When water attack facilitated by H3PO4(aq) on the SiN_x model cluster Si(NH2)F2-NH2 with rupture of the Si–N bond (3 additional explicit water molecules, 1 M etchant, associative mechanism) is calculated with PBE0-D3(BJ)/SMD//B3LYP-D4 (remark: this method missed its lab check), the relative Gibbs energy of the pre-reactive complex (25 °C, separated reactants as zero) is 12.5 kJ/mol, the Gibbs energy of activation for TS1 measured from the separated reactants (Si-O formation and H transfer, 25 °C) is 20.6 kJ/mol, the free energy of intermediate 1 (adduct) at 25 °C with respect to the separated reactants is -20.1 kJ/mol, the Gibbs free energy of the second transition state (H transfer) relative to the separated reactants at 25 °C is -19.9 kJ/mol, the ΔG of the second intermediate vs. separated reactants (adduct, 25 °C) is -57.8 kJ/mol and the G(TS3, Si-O forming) − G(separated reactants) at 25 °C is -32.8 kJ/mol.
When a C atom (in CH3; bonded to 3 H, and to 3 Co of the surface; one of 2 alike) of reacted AlMe3 (split into CH3Al (on Co) and 2 × CH3 (on Co)) on pristine cobalt (0001) substrate (at a coverage of 1.19/nm²) is calculated with RPBE ΔSCF on r2SCAN+rVV10 geometries (remark: not checked against measurements; other products may be lower), the C 1s XPS chemical shift vs. gas-phase Al(CH3)3 (its C bonded to 3 H and Al), corrected by adding the work function of the surface without the adsorbate is -0.70 eV.
We ran CCSD(T)//ωB97X-D3(BJ) on the gas-phase reaction e + ZrHF2 → ZrF2 + H⁺ + 2e (remark: not checked against measurements; a ground state's spin is unsure) and found that its thermodynamic threshold energy at 0 K is 16.85 eV.
We ran r2SCAN+rVV10 on polar orthorhombic Hf0.5Zr0.5O2 (space group Pca2_1) with 3.12% of the cations replaced by Gd and 3.12% by Ta (stress-free, one Hf15Zr15GdTaO64 SQS, homogeneous ferroelectric reversal along the tetragonal-mediated path) and found that its anion switching displacement relative to the cations (mean) is 0.574 Å and its path-averaged Z* per anion is -1.96 e.
We ran optB88-vdW//rev-vdW-DF2 on SiH adsorption on Ru/Si-terminated CsCl-type RuSi(110) (remark: the same calculation in rev-vdW-DF2 missed its lab check) and found that its formation energy relative to SiH4(g) and H2(g) is -0.33 eV.
We ran r2SCAN+rVV10 on Gd-doped rocksalt Al0.67Sc0.33N with 16.7% of the cation sites substituted (0 GPa, Al24Sc16Gd8N48 quasirandom supercell, single configuration) and found that its effective coordination number of N is 5.1 and its average bond length of N is 2.142 Å.
We ran B2GP-PLYP-D3(BJ)//ωB97X-D3(BJ) on the gas-phase ion-pair formation e⁻ + YMe3 → YMe2⁺ + CH3⁻ + e⁻ (remark: not checked against measurements) and found that its thermodynamic threshold energy at 0 K is 8.50 eV.
When the reaction Hf(NMe2)4 → C8H23HfN4* + H* (by C-H scission; Hf(NMe2)4 = tetrakis(dimethylamido)hafnium) at a full inhibitor layer of acetylacetone (enol) (bound by Hacac → C5H7O2* + ½ H2; 3.3 per nm²) on clean (110) surface of molybdenum (in-plane cell area 1.54 nm², pressure of the gas 10 Pa) is calculated with transition-state theory on r2SCAN+rVV10 (remark: not checked against measurements; with estimated vibrations), the kB T² d ln k/dT for the reaction from the adsorbed state at 250 °C is 2.12 eV, the log10(ν / s⁻¹) of the reaction out of the adsorbed state at 250 °C is 9.1, the log10 of the first-order rate constant for reaction of the adsorbed species, in s⁻¹, at 250 °C is -11.3 and the log10 of the reaction probability per surface collision at 250 °C is -24.2.
We ran transition-state theory on r2SCAN+rVV10 on the reaction O-[C3H9Si]* + Ru(EtCp)2 → O-Ru(EtCp)* + [C3H9Si]EtCp (Ru(EtCp)2 = bis(ethylcyclopentadienyl)ruthenium) at a full inhibitor layer of (dimethylamino)trimethylsilane (bound by SiMe3(NMe2) + H* → SiC3H9* + C2H7N; 2.7 per nm²), less one molecule per cell, on amorphous WO3 with 4.1 OH/nm² (model of the native oxide on W) (in-plane cell area 1.46 nm², pressure of the gas 10 Pa) (remark: not checked against measurements; from a constrained structure, not a true saddle; one patch of a glass that a learned potential made; the final products' energy is unknown; with estimated vibrations) and found that its lg(r_net / s⁻¹) per site, competing pathways excluded, T = 150 °C is -60.5, its lg(r_net / s⁻¹) per site, competing pathways excluded, T = 250 °C is -49.2 and its lg(r_net / s⁻¹) per site, competing pathways excluded, T = 350 °C is -41.5.
We ran r²SCAN on P on O's site in InGaZnO4 (P2/m) (with its cations ordered, on the O site with 2 Ga + 2 Zn neighbours at a mean 2.03 Å, net spin 0 μB at charge +1 and 1 μB at charge 0, in a metastable form at charge +1) (remark: one charge is never the lowest (negative U); one vibration describes it poorly; such barriers missed their lab check, and real ones can be far lower) and found that its ΔEb for electron capture, q = +1 (classical, from potential energy curves along the configuration coordinate) is 0.41 eV and its classical h⁺ capture barrier (CCD curve crossing, q_initial = 0) is 0.02 eV.
When the dissociative (e, 2e) ionisation of an isolated Sr(allyl) molecule into allyl⁺ and atomic strontium is calculated with CCSD(T)//ωB97X-D3(BJ) (remark: not checked against measurements), the thermodynamic threshold energy at 0 K is 9.59 eV.
When P on Be's site in wurtzite BeO (P63mc) (charge +3, no free-carrier scattering, averaged over directions) is calculated with HSE06 (partly with r2SCAN force constants) + T-matrix and Boltzmann transport (remark: the same calculation in r2SCAN missed its lab check on dopants that give free carriers; the defect's scattering is probably a little low; from a small supercell, whose images affect the defect strongly; the force constants are rough), the kL (300 K, defect conc. 1e17 cm⁻³) is 381 W m⁻¹ K⁻¹, the phonon thermal conductivity at 300 K and a defect density of 1 × 10¹⁸ cm⁻³ is 373 W m⁻¹ K⁻¹, the phononic thermal conductivity at 300 K with 1 × 10¹⁹ defects per cubic centimetre is 310 W m⁻¹ K⁻¹, the κL at 300 K with 1 × 10²⁰ defects/cm³ is 149 W m⁻¹ K⁻¹ and the lattice thermal conductivity κL (300 K, 1e21 defects/cm³) is 54.5 W m⁻¹ K⁻¹.